At the PBEsol level, tetragonal TiNi4 (space group I4/m, no. 87) shows a near-Fermi-level density of states (DOS, window half-width ≈ 0.2 eV) of 1.286 states/eV per atom, a G_VRH of 77.92 GPa, an isotropic Young's modulus in the Voigt–Reuss–Hill (VRH) scheme of 208.4 GPa, an elastic stiffness coefficient c11 of 305.8 GPa, an elastic stiffness coefficient c12 of 152.8 GPa and an elastic stiffness coefficient c13 of 183.0 GPa.

At the PBEsol level, CrB-type YSi (space group Cmcm, no. 63) shows a near-Fermi-level density of states (DOS, window half-width ≈ 0.2 eV) of 0.532 states/eV per atom and a Fermi velocity averaged over the Fermi surface of 4.328 10⁵ m/s.

According to LAK, orthorhombic MgTi (space group Cmme, no. 67) has a near-Fermi-level density of states (DOS, window half-width ≈ 0.2 eV) of 0.482 states/eV per atom and a Fermi velocity averaged over the Fermi surface of 3.256 10⁵ m/s.

According to optB88-vdW, AuAsTe4 (space group C2/m) (at 6 GPa) has a near-Fermi-level density of states (DOS, window half-width ≈ 0.2 eV) of 0.462 states/eV per atom.

According to HSE06, cubic ZrHfRu2 (space group Fm-3m, no. 225) (on the lattice of ZrNbRu2) has a near-Fermi-level density of states (DOS, window half-width ≈ 0.2 eV) of 0.146 states/eV per atom.

At the r2SCAN level, trigonal Hf2ZrWN4 (space group P3m1, no. 156) shows a near-Fermi-level density of states (DOS, window half-width ≈ 0.2 eV) of 0.309 states/eV per atom.

At the PBEsol+SOC level, tetragonal LaTiPt2Al (space group I-4m2, no. 119) (on the lattice of SrTiPt2Al) shows a near-Fermi-level density of states (DOS, window half-width ≈ 0.2 eV) of 1.035 states/eV per atom.

At the r2SCAN level, tetragonal SrMg2Si2 (space group I4/mmm, no. 139) shows a near-Fermi-level density of states (DOS, window half-width ≈ 0.2 eV) of 0.239 states/eV per atom, a polarization-averaged intraband plasma energy of 2.572 eV, a ħω_p,ab of 2.504 eV, an ω_p ∥ c of 2.704 eV and a resistivity–mean free path product in the basal plane of 42.98 10⁻¹⁶ Ω m².